Simulation summary

We ran HSE06 on r2SCAN geometries on a Ga atom (bonded to 4 O at 1.81 to 1.85 Å) in amorphous multicomponent oxide with In, Ga and Zn cations in a mole ratio of 1:4:1 (no defects, quench #3) (remark: such values missed their lab check; a learned potential made the glass; the sign means little, as η is near 1) and found that its quadrupole coupling C_Q of ⁷¹Ga is -8.6 MHz.
We ran LAK on r2SCAN geometries on a Ga atom (neighbours O at 1.86, 1.89, 1.92 and 2.04 Å; H at 1.82 Å; nearest metal Ga at 3.05 Å; 1.82 Å from the defect) at an O vacancy holding one H (charge -1; as H on metal; the missing O was bonded to 3 Ga; nearest metals Ga at 1.9 Å, Ga at 2.1 Å, Ga at 2.2 Å, Ga at 3.2 Å and Ga at 3.3 Å) in amorphous In-Ga oxide (In:Ga = 1:5) (remark: such values missed their lab check; a learned potential made the glass; metals trap two of the electrons, and in HSE06 such forms are almost never as stable as charge +1) and found that its quadrupole coupling C_Q of ⁷¹Ga is -17.2 MHz and its field-gradient asymmetry η is 0.74.
When a Ga atom (bonded to 5 O; 3.23 Å from the defect) at interstitial H (charge -1; as a hydroxyl; nearest metals Ga at 2.4 Å, Ga at 2.4 Å, Zn at 2.6 Å, Ga at 3.2 Å and Ga at 3.3 Å) in a-InGaZnO4 (cooling rate 3 K/ps) is calculated with HSE06 on r2SCAN geometries (remark: such values missed their lab check; a learned potential made the glass; it may ionize in a larger cell; metals trap two of the electrons, and in HSE06 such forms are almost never as stable as charge +1; the sign means little, as η is near 1), the quadrupole coupling C_Q of ⁷¹Ga is -15.9 MHz.
We ran HSE06 on r2SCAN geometries on a Ga atom (bonded to 5 O; 3.98 Å from the defect) at interstitial H (charge -1; as H on metal; nearest metals In at 1.8 Å, In at 1.9 Å, Ga at 2.9 Å, Ga at 3.0 Å and Ga at 3.1 Å) in amorphous multicomponent oxide with In, Ga and Zn cations in a mole ratio of 3:2:1 (remark: such values missed their lab check; a learned potential made the glass; usually not the lowest form at this charge; includes a lasting rearrangement of the glass) and found that its quadrupole coupling C_Q of ⁷¹Ga is -17.2 MHz.
We ran r²SCAN on a Ga atom (bonded to 4 O; 3.81 Å from the defect) at interstitial H (charge -1; as H on metal; nearest metals Zn at 1.7 Å, Ga at 1.7 Å, Zn at 2.8 Å, Ga at 3.1 Å and Ga at 3.1 Å) in amorphous Ga-Zn-O with Ga:Zn = 5:1 (remark: such values missed their lab check; a learned potential made the glass; usually not the lowest form at this charge) and found that its quadrupole coupling C_Q of ⁷¹Ga is -17.4 MHz and its field-gradient asymmetry η is 0.69.
We ran r²SCAN on a Ga atom (bonded to 4 O; 3.29 Å from the defect) at an O vacancy (charge +2; the missing O was bonded to 2 In and 2 Ga; nearest metals Ga at 2.2 Å, In at 2.4 Å, In at 2.5 Å, Ga at 3.0 Å and Ga at 3.3 Å) in amorphous multicomponent oxide with In, Ga and Zn cations in a mole ratio of 2:3:1 (remark: such values missed their lab check; a learned potential made the glass) and found that its quadrupole coupling C_Q of ⁷¹Ga is 21.5 MHz and its field-gradient asymmetry η is 0.43.
We ran LAK on r2SCAN geometries on a Ga atom (bonded to 5 O; 3.63 Å from the defect) at an O vacancy holding two H (charge +2; as one H on metal and a hydroxyl; the missing O was bonded to 3 In and 1 Zn; nearest metals In at 2.1 Å, In at 2.1 Å, Zn at 2.5 Å, In at 2.6 Å and Zn at 3.2 Å) in amorphous multicomponent oxide with In, Ga and Zn cations in a mole ratio of 2:1:3 (remark: such values missed their lab check; a learned potential made the glass; the sign means little, as η is near 1) and found that its quadrupole coupling C_Q of ⁷¹Ga is -9.2 MHz.
We ran HSE06 on r2SCAN geometries on a Ga atom (bonded to 4 O; 3.14 Å from the defect) at interstitial H (charge -1; as H on metal; nearest metals Ga at 1.6 Å, Zn at 1.7 Å, Zn at 2.8 Å, Ga at 3.1 Å and Zn at 3.4 Å) in amorphous Ga-Zn-O with Ga:Zn = 1:2 (remark: such values missed their lab check; a learned potential made the glass; usually not the lowest form at this charge; includes a lasting rearrangement of the glass) and found that its quadrupole coupling C_Q of ⁷¹Ga is 20.3 MHz.
We ran LAK on r2SCAN geometries on a Ga atom (bonded to 4 O; 3.80 Å from the defect) at an O vacancy holding two H (charge +2; as one H on metal and a hydroxyl; the missing O was bonded to 2 Ga and 1 Zn; nearest metals Zn at 1.7 Å, Ga at 1.8 Å, Ga at 3.1 Å, Ga at 3.3 Å and Ga at 3.3 Å) in amorphous Ga-Zn oxide (Ga:Zn = 2:1) (remark: such values missed their lab check; a learned potential made the glass; includes a lasting rearrangement of the glass) and found that its quadrupole coupling C_Q of ⁷¹Ga is 16.6 MHz.
When a Ga atom (bonded to 4 O; 1.45 Å from the defect) at an O vacancy (charge +2; the missing O was bonded to 3 Ga; nearest metals Ga at 1.4 Å, Ga at 2.0 Å, Ga at 2.3 Å, Ga at 2.7 Å and Ga at 3.3 Å) in amorphous Ga2O3 is calculated with r²SCAN (remark: such values missed their lab check; a learned potential made the glass), the quadrupole coupling C_Q of ⁷¹Ga is -16.3 MHz and the field-gradient asymmetry η is 0.50.
When a Ga atom (bonded to 4 O; 3.74 Å from the defect) at an O vacancy (charge 0; the missing O was bonded to 4 In; nearest metals In at 1.8 Å, In at 1.9 Å, In at 1.9 Å, In at 3.6 Å and In at 3.7 Å) in amorphous multicomponent oxide with In, Ga and Zn cations in a mole ratio of 5:1:3 is calculated with LAK on r2SCAN geometries (remark: such values missed their lab check; a learned potential made the glass), the quadrupole coupling C_Q of ⁷¹Ga is -15.7 MHz.
When a Ga atom (bonded to 5 O; 3.43 Å from the defect) at interstitial H (charge +1; as a hydroxyl; nearest metals Zn at 2.4 Å, Zn at 2.4 Å, Zn at 2.5 Å, In at 2.8 Å and Ga at 2.8 Å) in amorphous In-Ga-Zn oxide (In:Ga:Zn = 1:3:6) is calculated with HSE06 on r2SCAN geometries (remark: such values missed their lab check; a learned potential made the glass; includes a lasting rearrangement of the glass), the quadrupole coupling C_Q of ⁷¹Ga is 8.7 MHz.
We ran HSE06 on r2SCAN geometries on a Ga atom (bonded to 4 O; 3.31 Å from the defect) at an O vacancy (charge +2; the missing O was bonded to 2 Ga and 1 Zn; nearest metals Zn at 1.5 Å, Ga at 2.1 Å, Ga at 2.9 Å, Zn at 3.1 Å and Ga at 3.3 Å) in amorphous Ga-Zn oxide (Ga:Zn = 1:1) (remark: such values missed their lab check; a learned potential made the glass; includes a lasting rearrangement of the glass; the sign means little, as η is near 1) and found that its quadrupole coupling C_Q of ⁷¹Ga is 12.8 MHz.
When a Ga atom (bonded to 4 O at 1.84 to 1.88 Å) in amorphous In-Ga-O with In:Ga = 1:2 (no defects, quench #5) is calculated with HSE06 on r2SCAN geometries (remark: such values missed their lab check; a learned potential made the glass; the sign means little, as η is near 1), the quadrupole coupling C_Q of ⁷¹Ga is 14.5 MHz.
When a Ga atom (bonded to 4 O; 2.70 Å from the defect) at interstitial H (charge +1; as a hydroxyl; nearest metals In at 2.3 Å, Ga at 2.4 Å, Ga at 2.7 Å, In at 3.0 Å and In at 3.2 Å) in amorphous In-Ga-O with In:Ga = 2:1 is calculated with LAK on r2SCAN geometries (remark: such values missed their lab check; a learned potential made the glass), the quadrupole coupling C_Q of ⁷¹Ga is -19.3 MHz.
We ran HSE06 on r2SCAN geometries on a Ga atom (bonded to 5 O at 1.87 to 2.11 Å) in amorphous In-Ga oxide (In:Ga = 1:1) (defect-free, quenched sample 7) (remark: such values missed their lab check; a learned potential made the glass) and found that its quadrupole coupling C_Q of ⁷¹Ga is -28.8 MHz.
When a Ga atom (bonded to 4 O; 2.78 Å from the defect) at interstitial H (charge +1; as a hydroxyl; nearest metals In at 2.4 Å, In at 2.6 Å, Ga at 2.8 Å, In at 2.8 Å and In at 3.0 Å) in amorphous In-Ga-O with In:Ga = 3:1 is calculated with LAK on r2SCAN geometries (remark: such values missed their lab check; a learned potential made the glass; includes a lasting rearrangement of the glass), the quadrupole coupling C_Q of ⁷¹Ga is 26.3 MHz.
We ran HSE06 on r2SCAN geometries on a Ga atom (bonded to 4 O; 3.44 Å from the defect) at an O vacancy holding one H (charge -1; as H on metal; the missing O was bonded to 2 In, 1 Ga and 1 Zn; nearest metals Ga at 2.1 Å, In at 2.2 Å, Zn at 2.2 Å, In at 2.4 Å and Zn at 3.2 Å) in amorphous multicomponent oxide with In, Ga and Zn cations in a mole ratio of 1:3:2 (remark: such values missed their lab check; a learned potential made the glass; it may ionize in a larger cell; metals trap two of the electrons, and in HSE06 such forms are almost never as stable as charge +1) and found that its quadrupole coupling C_Q of ⁷¹Ga is 14.9 MHz.
When a Ga atom (bonded to 4 O; 3.65 Å from the defect) at an O vacancy (charge 0; the missing O was bonded to 1 In, 1 Ga and 1 Zn; nearest metals Ga at 1.6 Å, Zn at 1.8 Å, In at 2.5 Å, Zn at 3.2 Å and Ga at 3.3 Å) in amorphous multicomponent oxide with In, Ga and Zn cations in a mole ratio of 1:2:1 is calculated with HSE06 on r2SCAN geometries (remark: such values missed their lab check; a learned potential made the glass), the quadrupole coupling C_Q of ⁷¹Ga is -23.3 MHz.